DFT results

Formula & System & Theory & Remark & Hole conductivity effective mass [m_0] & Drude plasma frequency [eV] \\
\hline
SiGe (F-43m) with Be on 6.25% of the Ge sites (1.5×10²¹ cm⁻³) & ordered alloy, periodic array of neutral dopants, at the undoped r2SCAN lattice, no spin-orbit coupling & r²SCAN & the same calculation in HSE06 missed its lab check & 0.395 & 3.20 \\
AlSb (F-43m) with Ge on 3.12% of the Sb sites (5.4×10²⁰ cm⁻³) & periodic array of neutral dopants, at the undoped r2SCAN+rVV10 lattice, no spin-orbit coupling & TASK on r2SCAN geometries & the same calculation in HSE06 missed its lab check & 0.412 & 1.34 \\